DFT results

r2SCAN on HSE06 geometries gives B on N's site in BN (F-43m) (charge 0, spin 1, about Cs symmetry, nucleus: B with 3 N at 1.53 to 1.55 Å and 1 B at 1.73 Å, 1.73 Å from the atom with the most spin, mean of 2 alike) (remark: the ground state is unsure; in a test radical the isotropic part was over 25% off the all-electron value) an a_iso(¹¹B) of 53.9 MHz and an A_dip(¹¹B) (A∥ = A_iso + 2A_dip) of 13.8 MHz.